crystal	space group	system	theory	remark	result
gas-phase reaction Al(N(CH3)2)Br2 → AlHBr2 + CH3NCH2	-	-	r2SCAN+rVV10//PBE0-D3(BJ)	the same calculation in ωB97M-V missed its lab check on main-group barriers; the saddle lies below the separated products	enthalpy of activation at 298 K for a single step 147.5 kJ mol⁻¹
clean tungsten (110) surface	-	HfCl4 adsorbed on a full inhibitor layer of dichlorodimethylsilane (bound by SiMe2Cl2 → SiC2H6* + 2 Cl*; 2.0 per nm²), in-plane cell area 1.48 nm²	transition-state theory on r2SCAN+rVV10	not checked against measurements; the inhibitors move aside, over an unknown barrier; with estimated vibrations	Arrhenius activation energy for molecular desorption (250 °C) 1.09 eV; log10 of the frequency factor for molecular desorption in s⁻¹ at 250 °C 18.3; log10 of the rate coefficient for molecular desorption in s⁻¹ at 150 °C 5.3; log10 of the rate coefficient for molecular desorption in s⁻¹ at 250 °C 7.8; log10 of the rate coefficient for molecular desorption in s⁻¹ at 350 °C 9.5
Si-terminated NiSi₂(111) slab with adsorbed cyclo[CH(SiI₂)CHCHCHCH]	-	-	optB88-vdW//rev-vdW-DF2	the same calculation in rev-vdW-DF2 missed its lab check	ΔEf [HI(g)/SiH₄(g)/CH₄(g)/H₂(g) reference] 2.37 eV
one Ru atom on a substrate-free 1H-WS₂ single layer with an isolated S vacancy in the upper atomic plane of S	-	-	RPBE on r2SCAN+rVV10 geometries	not checked against measurements	Ea for penetration of the sheet from above, from the landing site 4.95 eV; Ea for penetration of the sheet from below, from the landing site 3.02 eV
gas-phase dissociative electron attachment e⁻ + AlF3(SMe2) → AlF3⁻ + Me2S	-	-	PBE0-D3(BJ)//ωB97X-D3(BJ)	not checked against measurements	0 K thermochemical threshold energy 0.28 eV
wurtzite ZnO with Cd on 8.33% of the cation sites	-	stress-free, one quasi-random Zn44Cd4O48 cell	LDA	not checked against measurements	square of the thickness-mode electromechanical coupling factor kt 8.0 %
H interstitial in amorphous Ga-Zn-O (Ga:Zn = 5:1)	-	charge state -1, H bonded to two Ga atoms (1.63 and 1.65 Å), closest O 2.38 Å away from H	r2SCAN	a learned potential made the glass; this method's wavenumbers just missed their lab check	frequency of the highest harmonic H mode 2082 1/cm; Bader charge of H -0.46 e
electron-induced heterolysis WCl₃(NH₂) → WCl₃⁺ + NH₂⁻ in the gas phase	-	-	B2GP-PLYP-D3(BJ)//ωB97X-D3(BJ)	not checked against measurements; a ground state's spin is unsure	0 K thermochemical threshold energy 11.16 eV
β-Ga₂O₃	C2/m, #12	defect pair of C replacing O and C replacing O, ground-state structure at each charge state q	DD-r2SCAN	not checked against measurements	relaxation volume (charge state -1, electron reservoir at the VBM) 8.4 Å3; relaxation volume ΔV_rel of the -1 charge state, Fermi energy at the conduction band edge 1.2 Å3
TiO₂/SiO₂ superlattice (rutile phase, (100) stacking)	-	2 and 1 cation planes in turn, stress-free, space group Pnnm, the ideal rutile cell's axes, single domain at 0 K and fixed strain	PBEsol	the same calculation in r2SCAN+rVV10 missed its lab check; undoped rutile TiO2 comes out much too soft	out-of-plane εr between E = ±1 MV/cm 32.1; out-of-plane ΔP at E = 1 MV/cm 2.76 μC/cm²; stored energy density ∫E dP from 0 to 1 MV/cm normal to the layers 1.37 J/cm³
low-density non-crystalline InGaZnO₄ (mass density 5.24 g/cm³)	-	In atom (bonded to 5 O; 3.43 Å from the defect) at an O vacancy (charge 0; the missing O was bonded to 2 In and 1 Ga; nearest metals In at 1.7 Å, In at 1.8 Å, Ga at 2.2 Å, Ga at 2.9 Å and In at 3.4 Å)	r2SCAN	such values missed their lab check, which had only other elements; a learned potential made the glass	nuclear quadrupole interaction constant C_Q(¹¹⁵In) -377 MHz; EFG asymmetry parameter η 0.27
Si(111), with one CH3 on each top Si atom	-	recoil ejection of Si from the surface, kick along the outward normal to the Si atom, which has 4 Si-Si bonds to the surface and lies 3.09 Å below the highest atom, 1.15 nm² cell at 0 K, one trajectory after a recoil of 16.5 eV	r2SCAN molecular dynamics	-	Si height change z(49.76 fs) − z(0) 3.54 Å; Si height change z(64.76 fs) − z(0) 4.04 Å; Si height change z(87.26 fs) − z(0) 4.50 Å; Si height change z(211.76 fs) − z(0) 5.02 Å; Si height change z(247.76 fs) − z(0) 5.51 Å